First-principles data

At the r2SCAN level, a (20-1) slab of CoV2Se4 (C2/m, monoclinic) (Se-terminated, with VSe beneath, from the bulk band edges) shows an ionization potential of 5.15 eV.

At the r2SCAN with HSE06 band edges level, Li on Mg's site in MgAl2TiO6 (R3) (in the growth that favours it most) (remark: further charges may be stable) shows a formation energy with Fermi level in mid gap of 0.63 eV.

At the HSE06 level, the aluminum-scandium pair (Al(Zr)–Sc(Hf)) in HfZrO4 (HZO) (Pc, monoclinic) (an ordered alloy) (remark: Al_Zr–Sc_Hf(+2) can rearrange into a lower defect; the host may rearrange around Al_Zr–Sc_Hf(+2); Al_Zr–Sc_Hf can rearrange into a lower defect; the host may rearrange around Al_Zr(+1); the host may rearrange around Sc_Hf(+1)) shows a binding energy (positive if they attract) (Fermi level at the host's own trapped hole's level) of 1.06 eV.

According to r2SCAN, the (110) surface of Ba4Sn2O (P21/m) (ending in Ba over Ba and Sn) has a tensile surface stress averaged over directions of 0.2 N/m.